Simulation summary

melt-quenched amorphous InGaZnO₄ (quench rate 270 K/ps), Ga atom (bonded to 4 O; 3.01 Å from the defect) at an O vacancy holding one H (charge +1; as H on metal; the missing O was bonded to 2 In and 1 Ga; nearest metals Ga at 1.9 Å, In at 2.1 Å, In at 2.5 Å, Ga at 3.5 Å and In at 3.5 Å) by DFT (r2SCAN) (remark: such values missed their lab check; a learned potential made the glass) -> ⁷¹Ga NMR quadrupolar coupling parameter C_Q 19.7 MHz, EFG asymmetry parameter η 0.64